amorphous Si3N4 with 4.3 NH2 and 4.3 NH per nm², reaction Ru(tmm)(CO)3 → Ru(tmm)(CO)2* + CO (Ru(tmm)(CO)3 = tricarbonyl(trimethylenemethane)ruthenium) at a full inhibitor layer of pivalic acid (bound by tBuCOOH + NH2* → C5H9O2* + NH3; 3.4 per nm²), less one molecule per cell,, 1.16 nm² cell, gas at 10 Pa
functional: transition-state theory on ωB97M-V//r2SCAN+rVV10
remark: not checked against measurements; an unconfirmed saddle; its edge-sharing tetrahedra may be unusually reactive; one patch of a glass that a learned potential made; the slab has a lower form; with estimated vibrations
log10(net TOF / s⁻¹) at 150 °C, without competing reactions: -22.7
log10(net TOF / s⁻¹) at 250 °C, without competing reactions: -18.4
log10(net TOF / s⁻¹) at 350 °C, without competing reactions: -15.5

amorphous SiO₂ with 4.1 OH/nm², reaction O-H* + SiH(NMe2)3 → O-Si(NMe2)3* + H2 (SiH(NMe2)3 = tris(dimethylamino)silane), 1.45 nm² cell, gas at 10 Pa
functional: transition-state theory on rev-vdW-DF2//r2SCAN+rVV10
remark: this method missed its lab check on sticking probabilities; one patch of a glass that a learned potential made; the slab has a lower form; with estimated vibrations
log10(net TOF / s⁻¹) at 150 °C, without competing reactions: -7.8
log10(net TOF / s⁻¹) at 250 °C, without competing reactions: -7.0
log10(net TOF / s⁻¹) at 350 °C, without competing reactions: -6.4
log10(net TOF / s⁻¹) at 450 °C, without competing reactions: -6.0

bare Mo(110), reaction MoCp2H2 → C10H11Mo* + H* (by C-H scission; MoCp2H2 = bis(cyclopentadienyl)dihydridomolybdenum), 1.12 nm² cell, gas at 10 Pa
functional: transition-state theory on optB88-vdW//r2SCAN+rVV10
remark: r2SCAN+rVV10 missed its lab check on sticking probabilities; assumes that the H is carried off; the adsorbed molecule has a nearly broken bond; with estimated vibrations
log10(net TOF / s⁻¹) at 150 °C, without competing reactions: 4.2
log10(net TOF / s⁻¹) at 250 °C, without competing reactions: 4.2
log10(net TOF / s⁻¹) at 350 °C, without competing reactions: 4.1
log10(net TOF / s⁻¹) at 450 °C, without competing reactions: 4.1

bare ruthenium(0001), reaction HfCp(NMe2)3 → C11H22HfN3* + H* (by C-H scission; HfCp(NMe2)3 = (cyclopentadienyl)tris(dimethylamido)hafnium) at a full inhibitor layer of trichloro(propyl)silane (bound by Si(nPr)Cl3 → SiC3H7Cl* + 2 Cl*; 1.3 per nm²), less one molecule per cell,, 1.57 nm² cell, gas at 10 Pa
functional: transition-state theory on r2SCAN+rVV10
remark: not checked against measurements; the inhibitors move aside, over an unknown barrier; with estimated vibrations
log10(net TOF / s⁻¹) at 150 °C, without competing reactions: 4.1
log10(net TOF / s⁻¹) at 250 °C, without competing reactions: 4.1
log10(net TOF / s⁻¹) at 350 °C, without competing reactions: 4.0

amorphous HfO₂ with 6.7 OH/nm², reaction O-[C3H7Cl2Si]* + HfCp(NMe2)3 → O-Hf(C5H5)(NMe2)2* + [C3H7Cl2Si]NMe2* (HfCp(NMe2)3 = (cyclopentadienyl)tris(dimethylamido)hafnium) at a full inhibitor layer of trichloro(propyl)silane (bound by Si(nPr)Cl3 + H* → SiC3H7Cl2* + HCl; 2.5 per nm²), less one molecule per cell,, 1.19 nm² cell, gas at 10 Pa
functional: transition-state theory on rev-vdW-DF2//r2SCAN+rVV10
remark: not checked against measurements; one patch of a glass that a learned potential made; other bonds change too; with estimated vibrations
log10(net TOF / s⁻¹) at 150 °C, without competing reactions: -23.1
log10(net TOF / s⁻¹) at 250 °C, without competing reactions: -20.1
log10(net TOF / s⁻¹) at 350 °C, without competing reactions: -18.0

bare W(110), reaction HfCl4 → HfCl3* + Cl* at a full inhibitor layer of CF3COOH (bound by CF3COOH → C2OF3* + O* + ½ H2; 3.4 per nm²), 1.48 nm² cell, gas at 10 Pa
functional: transition-state theory on optB88-vdW//r2SCAN+rVV10
remark: not checked against measurements; from a constrained structure, not a true saddle; the product can fall back, so it assumes a further step that takes 1 s; with estimated vibrations
log10(net TOF / s⁻¹) at 150 °C, without competing reactions: 3.3
log10(net TOF / s⁻¹) at 250 °C, without competing reactions: 0.1
log10(net TOF / s⁻¹) at 350 °C, without competing reactions: -2.1

amorphous Al₂O₃ with 7.2 OH/nm², reaction [C4H10O3P]* + Mo(PhEt)2 → [C4H10O3P]Mo(PhEt)* + PhEt (Mo(PhEt)2 = bis(ethylbenzene)molybdenum) at a full inhibitor layer of butylphosphonic acid (bound by BuPO3H2 + OH* → PC4H10O3* + H2O; 5.4 per nm²), less one molecule per cell,, 1.11 nm² cell, gas at 10 Pa
functional: transition-state theory on optB88-vdW//r2SCAN+rVV10
remark: not checked against measurements; crowded by its periodic images; from a constrained structure, not a true saddle; one patch of a glass that a learned potential made; the products lie above the transition state; the reference layer relaxed to a lower form; the separated products may be too high; the slab has a lower form; with estimated vibrations
log10(net TOF / s⁻¹) at 150 °C, without competing reactions: -22.7
log10(net TOF / s⁻¹) at 250 °C, without competing reactions: -18.0
log10(net TOF / s⁻¹) at 350 °C, without competing reactions: -14.9

amorphous Ta₂O₅ with 4.7 OH/nm², reaction [C5H7O2]* + HfCl4 → Cl* + [C5H7O2]HfCl3* at a full inhibitor layer of acetylacetone (enol) (bound by Hacac + OH* → C5H7O2* + H2O; 3.1 per nm²), 1.27 nm² cell, gas at 10 Pa
functional: transition-state theory on ωB97M-V//r2SCAN+rVV10
remark: not checked against measurements; from a constrained structure, not a true saddle; in the adsorbed product the ligand only bridges to the surface; one patch of a glass that a learned potential made; the product can fall back, so it assumes a further step that takes 1 s; the slab has a lower form; the top may be a constrained point on the way into the layer; with estimated vibrations
log10(net TOF / s⁻¹) at 150 °C, without competing reactions: -8.3
log10(net TOF / s⁻¹) at 250 °C, without competing reactions: -6.7
log10(net TOF / s⁻¹) at 350 °C, without competing reactions: -5.6

amorphous TiO₂ with 4.1 OH/nm², reaction O-H* + HfCl4 → O-HfCl3* + HCl at a full inhibitor layer of pyridine (bound by pyridine + H* → C5H6N*; 1.4 per nm²), less one molecule per cell,, 1.46 nm² cell, gas at 10 Pa
functional: transition-state theory on ωB97M-V//r2SCAN+rVV10
remark: not checked against measurements; one patch of a glass that a learned potential made; with estimated vibrations
log10(net TOF / s⁻¹) at 150 °C, without competing reactions: -4.4
log10(net TOF / s⁻¹) at 250 °C, without competing reactions: -1.0
log10(net TOF / s⁻¹) at 350 °C, without competing reactions: 1.2

a-MoO₃ with 4.1 OH/nm² (Mo native oxide model), reaction HfCp2Me2 → Hf(C5H5)2Me* + Me* (HfCp2Me2 = bis(cyclopentadienyl)dimethylhafnium), 1.46 nm² cell, gas at 10 Pa
functional: transition-state theory on r2SCAN+rVV10
remark: this method missed its lab check on sticking probabilities; an upper limit; from a constrained structure, not a true saddle; one patch of a glass that a learned potential made; with estimated vibrations
log10(net TOF / s⁻¹) at 150 °C, without competing reactions: -3.9
log10(net TOF / s⁻¹) at 250 °C, without competing reactions: -3.5
log10(net TOF / s⁻¹) at 350 °C, without competing reactions: -3.3
log10(net TOF / s⁻¹) at 450 °C, without competing reactions: -3.1

bare TiN(100) slab, reaction CF3C2H4SH → C3H4F3S* + H* (by S-H scission, with the H going to the surface's N), 1.16 nm² cell, gas at 10 Pa
functional: transition-state theory on optB88-vdW//r2SCAN+rVV10
remark: r2SCAN+rVV10 missed its lab check on sticking probabilities; the product can fall back, so it assumes a further step that takes 1 s; with estimated vibrations
log10(net TOF / s⁻¹) at 150 °C, without competing reactions: -1.8
log10(net TOF / s⁻¹) at 250 °C, without competing reactions: -4.2
log10(net TOF / s⁻¹) at 350 °C, without competing reactions: -5.8
log10(net TOF / s⁻¹) at 450 °C, without competing reactions: -6.9

bare copper(111), reaction Ru(EtCp)2 → C14H17Ru* + H* (by C-H scission; Ru(EtCp)2 = bis(ethylcyclopentadienyl)ruthenium) at a full inhibitor layer of methanethiol (bound by MeSH → CH3S* + ½ H2; 6.1 per nm²), 1.48 nm² cell, gas at 10 Pa
functional: transition-state theory on r2SCAN+rVV10
remark: not checked against measurements; a surface atom is drawn up, over an unknown barrier; an unconfirmed saddle; assumes that the H is carried off; with estimated vibrations
log10(net TOF / s⁻¹) at 150 °C, without competing reactions: -17.2
log10(net TOF / s⁻¹) at 250 °C, without competing reactions: -14.0
log10(net TOF / s⁻¹) at 350 °C, without competing reactions: -11.8

Si(100) (2×1) reconstructed surface with every dimer atom capped by one H, reaction Si-H* + HfCp(NMe2)3 → Si-Hf(C5H5)(NMe2)2* + HNMe2 (HfCp(NMe2)3 = (cyclopentadienyl)tris(dimethylamido)hafnium), 1.18 nm² cell, gas at 10 Pa
functional: transition-state theory on optB88-vdW//r2SCAN+rVV10
remark: r2SCAN+rVV10 missed its lab check on sticking probabilities
log10(net TOF / s⁻¹) at 150 °C, without competing reactions: -0.7
log10(net TOF / s⁻¹) at 250 °C, without competing reactions: -1.0
log10(net TOF / s⁻¹) at 350 °C, without competing reactions: -1.2
log10(net TOF / s⁻¹) at 450 °C, without competing reactions: -1.3